Computed values

According to r²SCAN+rVV10, t-Hf<sub>0.5</sub>Zr<sub>0.5</sub>O<sub>2</sub> (P42/nmc) (film constrained in plane to the (101) net of the polar phase, biaxially strained by -1%, own lowest-energy orientation, alloy modeled by one Hf<sub>16</sub>Zr<sub>16</sub>O<sub>64</sub> SQS) has a mean interatomic distance from Hf to its bonded neighbors of 2.134 Å and a mean interatomic distance from O to its bonded neighbors of 2.140 Å.